BaGeO2, two-dimensional (2D) nanosheet by r²SCAN => electron affinity 0.58 eV
HfNbC2 (space group P-6m2) by AM05 => density of states within about 0.2 eV of the Fermi level 0.707 states/eV per atom, mean Fermi velocity 2.982 10⁵ m/s
Si3C2Ge (space group Cm) by GFN1-xTB (tight binding) => lowest optical phonon at the zone centre (negative if imaginary) -731.9 cm⁻¹
CsCl-type CoFe, -2.4% isotropic strain within the (001) plane by MEAM (force field) => energy relative to the unstrained cell 5.482 meV/atom, mean in-plane stress, positive in tension -2.823 GPa
In5Ga3P3Sb5 (space group Pm), +1.2% isotropic strain within the (100) plane by GGA-PBEsol => energy relative to the unstrained cell 1.951 meV/atom, mean in-plane stress, positive in tension 0.972 GPa
Ag2VNbO6 (space group Fm-3m) by GLLB-SC => hole mass (harmonic mean over directions) 1.824 m_e
CoPtNi2Si4 (space group Pm), -2% isotropic strain within the (010) plane by GFN1-xTB (tight binding) (remark: doubtful: it relaxed to a cell whose proportions differ from the given one's by over 8%) => energy relative to the unstrained cell 4.863 meV/atom, mean in-plane stress, positive in tension -2.789 GPa
VWB4 (space group P-6m2) by vdW-DF-C09 => density of states within about 0.4 eV of the Fermi level 0.301 states/eV per atom